La3Zn2Al (P4/mmm) by optB88-vdW (remark: doubtful: it includes the strain energy of another functional's geometry) -> enthalpy of formation -0.37 eV/atom
monoclinic GaAlSbP (Pm) by PBEsol+D3(BJ) (remark: doubtful: it includes the strain energy of another functional's geometry) -> alloy formation enthalpy from the R3m parent compounds GaAlSb2 and GaAlP2 61.46 meV atom⁻¹
YbAu2Si2, (100) film, ~11 Å thick by HSE06 hybrid DFT -> calculated energy band gap 0.00 eV
ScPdGa4 (P21/m) by HSE06 hybrid DFT -> electronic density of states near the Fermi level (within about 0.4 eV) 0.224 states/eV per atom
monoclinic WMoS2Se2 (P2/m), sheet, 3 ML by rVV10 -> cleaving energy 0.49 J/m²
W2RuCuAl4 (Pmm2), neutral Cu vacancy, 32-atom cell by HSE06 hybrid DFT -> electronic density of states near the Fermi level (within about 0.4 eV) 0.375 states/eV per atom
orthorhombic Nb3WMo8 (Immm) by DFT (PBEsol) -> average volume per atom 15.8 A^3/atom
triclinic InGa6Sb7 (P1), neutral Va_Sb center (site 2 of 4), 28-atom host supercell, chemical potentials taken from the elemental phases by HSE06 hybrid DFT (remark: doubtful: it includes the strain energy of another functional's geometry) -> E_form 3.39 eV
monoclinic Mg2CdZnS3Te (Pm) by DFT (PBEsol) -> density 3.827 g cm⁻³, average distance from each atom to its closest neighbor 2.430 Å, a-axis length 6.647 Å, b lattice parameter 4.144 Å, lattice constant c 7.092 Å, lattice parameter β (conventional cell) 90.58 degrees
orthorhombic Fe3Co4NiB4 (Cmm2), Zn_Fe center (next to 4 B, 8 Co, 1 Fe and 2 Ni), 1 out of 9 by r2SCAN+rVV10 (remark: doubtful: it includes the strain energy of another functional's geometry) -> substitution energy E_sub 0.95 eV
tetragonal W3MoCr2 (P4/mmm), (110)-oriented surface, d_slab = 8.6 Å by HSE12+SOC -> calculated energy band gap 0.00 eV
monoclinic MgBeSe2 (Cm), As_Se center (next to 1 Be), 1 out of 24 by HSE06 hybrid DFT -> calculated largest energy gap near the Fermi level 1.786 eV, calculated HOMO-LUMO energy gap ΔEHL 1.223 eV, total spin moment ms of the cell 1 μ_B, maximum local spin moment 0.302 μ_B
rhombohedral Sr3CaIrO6 (R-3c), Cl_O center, 1 out of 24 by vdW-DF-cx -> total spin moment ms of the cell 2.985 μ_B, maximum local spin moment 0.543 μ_B
monoclinic ZrTiNbN3 (C2/c), neutral Zr_Nb center, 36 atoms/cell by vdW-DF -> electronic density of states near the Fermi level (within about 0.4 eV) 0.417 states/eV per atom
rhombohedral Rh3Te8 (R-3), I_Te center (4-fold site), 1 out of 24 by DFT (PBEsol) -> substitution energy E_sub 0.63 eV
hexagonal Ta (P6_3/mmc), (0001)-oriented surface, d_slab = 5.0 Å by r2SCAN+D3(BJ)+SOC -> electronic density of states near the Fermi level (within about 0.2 eV) 1.574 states/eV per atom